{"formula": "Ti2NbCo4Ge4", "sg": "Immm", "xc": "BEEF-vdW", "computed band gap [eV]": 0.00}
{"formula": "Si5Ge4Sn", "sg": "Imm2", "case": "pressurized to 2 GPa", "xc": "r²SCAN", "computed band gap [eV]": 0.20}